Calculated properties

In<sub>5</sub>Sn (space group R32), neutral Sn<sub>In</sub> (next to 10 In and 2 Sn), 24-atom supercell at +2% equibiaxial strain parallel to (0001), Sn-rich growth conditions by SevenNet-l3i5 (machine-learned potential) → formation energy 0.01 eV
BiRuO3 (space group R3c), neutral Bi-on-Ru antisite, 30-atom cell, from the pure elements by PBEsol → formation energy 0.49 eV
LuNiP (space group F-43m), neutral v<sub>Lu</sub>, 24-atom supercell, elemental reference states by MACE-MPA-0 (machine-learned potential) → formation energy 0.49 eV
Ge<sub>2</sub>Si<sub>5</sub>C (space group Pm), neutral v<sub>Si</sub> (site 3 of 5), 32-atom supercell, elemental reference states by PET-MAD-S 1.6 (machine-learned potential) → formation energy 2.03 eV
ScInO<sub>3</sub> (space group P6<sub>3</sub>/mmc), neutral Sc<sub>In</sub>, 30-atom supercell, elemental reference states by r²SCAN → formation energy -4.64 eV
lautite (CuAsS) (space group Pnma), neutral S vacancy, 24-atom cell, from the pure elements by optB88-vdW (remark: doubtful: it includes the strain energy of another functional's geometry) → formation energy 2.23 eV
4H-Ge (space group P63/mmc), neutral Ge interstitial, 32-atom cell, from the pure elements by SevenNet-0 (machine-learned potential) → formation energy 1.43 eV
La<sub>4</sub>Ti<sub>3</sub>O<sub>12</sub> (space group R-3), neutral H<sub>i</sub>, 38-atom supercell, elemental reference states by r²SCAN (remark: doubtful: it includes the strain energy of another functional's geometry) → formation energy 1.12 eV
BaSb<sub>2</sub>O<sub>6</sub> (space group P-31m), neutral v<sub>O</sub>, 27-atom supercell, elemental reference states by SevenNet-0 (machine-learned potential) → formation energy 4.21 eV
willemite-II Si<sub>3</sub>N<sub>4</sub> (space group I-43d), neutral v<sub>N</sub>, Si-rich limit, 28-atom supercell by MACE-MPA-0+D3(BJ) (machine-learned potential) → formation energy 2.55 eV
CuAlSnO4 (space group Imma), neutral Cu interstitial, 28-atom cell, from the pure elements by PBEsol (remark: doubtful: it includes the strain energy of another functional's geometry) → formation energy 1.69 eV
ordered PbS<sub>0.25</sub>Se<sub>0.75</sub> (space group P4/mmm), neutral Se<sub>S</sub>, 32-atom supercell, elemental reference states by MACE-MPA-0 (machine-learned potential) → formation energy -0.10 eV
gamma′-Cu<sub>3</sub>Al, neutral v<sub>Al</sub>, Al-rich limit, 32-atom supercell by LDA (remark: doubtful: it includes the strain energy of another functional's geometry) → formation energy 2.40 eV
Hf<sub>2</sub>ZrTiO<sub>8</sub> (space group I-42m), neutral v<sub>O</sub> (3-fold site), 24-atom supercell, elemental reference states by MACE-MPA-0 (machine-learned potential) → formation energy 5.38 eV
PtAu (space group R-3m), neutral Pt vacancy, 32-atom cell, Au-rich by PBEsol → formation energy 1.49 eV
Pt<sub>2</sub>Ni<sub>2</sub>GeSi<sub>3</sub> (space group Pm), neutral v<sub>Si</sub> (next to 4 Ni, 2 Pt and 2 Si), 32-atom supercell, elemental reference states by r²SCAN (remark: doubtful: it includes the strain energy of another functional's geometry) → formation energy 1.33 eV
FeI<sub>2</sub> (space group P-3m1), neutral H<sub>i</sub>, Fe-rich limit, 27-atom supercell by r²SCAN (remark: doubtful: it includes the strain energy of another functional's geometry) → formation energy 1.30 eV
B2 TiRu (space group Pm-3m), neutral Ti<sub>Ru</sub>, Ti-rich limit, 32-atom supercell by PBE → formation energy 0.35 eV
HfNBr, neutral Br vacancy in a sheet, 24-atom cell, from the pure elements by PBEsol → formation energy 3.85 eV
diamond cubic Si, neutral Si<sub>i</sub>, 32-atom supercell, elemental reference states by PBE (remark: doubtful: it includes the strain energy of another functional's geometry) → formation energy 3.98 eV
LiNO3 (space group R-3c), neutral N-on-Li antisite, 40-atom cell, from the pure elements by SevenNet-0+D3(BJ) (machine-learned potential) → formation energy 9.49 eV
GaBAs<sub>2</sub> (space group R3m), neutral As<sub>B</sub>, 28-atom supercell, elemental reference states by PBEsol → formation energy 0.53 eV
Au<sub>2</sub>CuIn (space group P4/mmm), neutral In<sub>Au</sub>, in-plane strain: +1% biaxial, plane: (001), cell size: 32 atoms, μ<sub>i</sub> = μ<sub>i</sub>(pure element) by PW91 (remark: doubtful: it includes the strain energy of another functional's geometry) → formation energy 0.66 eV
ordered In<sub>0.5</sub>Al<sub>0.5</sub>N (space group I-42d), neutral v<sub>N</sub>, 32-atom supercell, elemental reference states by PBE → formation energy 2.95 eV
Mg4MnO5 (space group R-3m), neutral Mg vacancy (site 1 of 2), 40-atom cell, from the pure elements by LDA (remark: doubtful: it includes the strain energy of another functional's geometry) → formation energy 4.02 eV
PtPdSe2S2 (space group P21), neutral Pt vacancy, 24-atom cell, from the pure elements by PBE (remark: doubtful: it includes the strain energy of another functional's geometry) → formation energy 1.73 eV
Hg<sub>3</sub>Zn<sub>3</sub>Se<sub>3</sub>Te<sub>2</sub>S (space group P31m), neutral Hg<sub>Zn</sub>, 36-atom supercell, elemental reference states by MACE-MPA-0 (machine-learned potential) → formation energy 0.90 eV
MgZn<sub>2</sub>S<sub>3</sub> (space group Cm), neutral v<sub>Zn</sub> (site 1 of 4), 36-atom supercell, elemental reference states by PBE → formation energy 4.36 eV
ZrSiO (space group P4/nmm), neutral O vacancy, 24-atom cell, from the pure elements by PBE (remark: doubtful: it includes the strain energy of another functional's geometry) → formation energy 5.00 eV
TiO<sub>2</sub>(B) (space group C2/m), neutral v<sub>Ti</sub> (6-fold site), O-rich limit, 36-atom supercell by MACE-MPA-0+D3(BJ) (machine-learned potential) → formation energy 4.43 eV
WMo<sub>3</sub>S<sub>6</sub>Se<sub>2</sub> (space group Cm), neutral v<sub>S</sub> (site 2 of 6), 24-atom supercell, elemental reference states by r2SCAN+D3(BJ) → formation energy 3.58 eV
ordered HfS<sub>1.8</sub>Se<sub>0.2</sub> (space group P3m1), neutral v<sub>S</sub> (site 8 of 9), 45-atom supercell, elemental reference states by rev-vdW-DF2 → formation energy 4.52 eV